DFT (r2SCAN) predicts that a Si dangling bond (backed by three N) with P in place of the Si near the interface of SiO2 on Si3N4 (model 2) (2.3 Å into the amorphous Si3N4 from interface 1) (remark: one site in one model; a metastable level in HSE06; the defect moves or rebonds away from this site; its depth differs with its charge; the same calculation in HSE06 missed its lab check) has a transition level above valence band of amorphous Si3N4 (-1/-2) of 2.28 eV.